Computed values

Formula & System & Method & Remark & Result \\
\hline
reaction of adsorbed HCOOH with adsorbed Cl to give adsorbed HCOO and adsorbed HCl on Rh(211) pre-covered with 5.6 Cl atoms per nm² & 1.07 nm² surface supercell & rev-vdW-DF2 & the saddle has no imaginary mode on a rigid slab & O-H separation at the saddle point for the dissociating bond 2.41 Å; hydrogen-chlorine distance in the activated complex (bond being formed) 1.34 Å; q_Bader(ads) at the TS -0.40 e; ΔZPE‡ (forward) -0.09 eV \\
surface reaction H₂O* + Cl* → HCl* + OH* on an Al/Cu-terminated η2-CuAl(001) slab in the b < c < a axis setting & - & rev-vdW-DF2 & - & O-H separation at the saddle point for the dissociating bond 3.42 Å; hydrogen-chlorine distance in the activated complex (bond being formed) 1.30 Å; modulus of the imaginary harmonic frequency of the transition structure on a rigid slab 207 1/cm; q_Bader(ads) at the TS -0.90 e; ΔZPE‡ (forward) -0.14 eV \\
CH₃CH(CH₃)OH* dissociation to CH₃CH(CH₃)O* + H* on (CH₃)₃CN/Mo(110) with 2.9 (CH₃)₃CN species/nm² & 1.75 nm² surface supercell & rev-vdW-DF2 & - & O-H separation at the saddle point for the dissociating bond 1.19 Å; modulus of the imaginary harmonic frequency of the transition structure on a rigid slab 1184 1/cm; q_Bader(ads) at the TS -0.38 e; ΔZPE‡ (forward) -0.16 eV \\
loss of one H atom from adsorbed CH₃OH to the Ir(100) surface, leaving CH₃O* and H* & - & rev-vdW-DF2 & - & O-H separation at the saddle point for the dissociating bond 1.28 Å; modulus of the imaginary harmonic frequency of the transition structure on a rigid slab 1291 1/cm; q_Bader(ads) at the TS -0.11 e; ΔZPE‡ (forward) -0.20 eV \\
the reaction dmap* + H2O2* → Hdmap* + OOH* on Cu(111) & Hdmap: 1-dimethylamino-2-propanol, dmap: 1-dimethylamino-2-propoxide & rev-vdW-DF2 & - & O-H separation at the saddle point for the dissociating bond 1.18 Å; oxygen-hydrogen distance in the activated complex (bond being formed) 1.25 Å; modulus of the imaginary harmonic frequency of the transition structure on a rigid slab 339 1/cm; q_Bader(ads) at the TS -0.64 e; ΔZPE‡ (forward) -0.11 eV \\
HfSi(210) surface step from H₂O* + I* to HI* + OH* (reaction on the Si-terminated slab, bulk cell b < c < a) & - & rev-vdW-DF2 & - & O-H separation at the saddle point for the dissociating bond 3.26 Å; hydrogen-iodine distance in the activated complex (bond being formed) 1.69 Å; modulus of the imaginary harmonic frequency of the transition structure on a rigid slab 26 1/cm; q_Bader(ads) at the TS -0.71 e; ΔZPE‡ (forward) -0.17 eV \\